Computed values

PET-OMAD-S (machine-learned potential) gives Ag₃AuCd₄Sb₄ (P-43m) (remark: doubtful: the cell and its end members may not have kept one structure) a mixing energy relative to AuCdSb and AgCdSb in the F-43m structure of 3.009 meV atom⁻¹. DFT-PBE predicts that AgAuCd₂Sb₂ (P-4m2) has a mixing energy relative to AuCdSb and AgCdSb in the F-43m structure of 2.042 meV atom⁻¹. DFT-PBE gives AgAu₃Cd₄Sb₄ (P-43m) (remark: doubtful: the cell and its end members may not have kept one structure) a mixing energy relative to AuCdSb and AgCdSb in the F-43m structure of 2.274 meV atom⁻¹.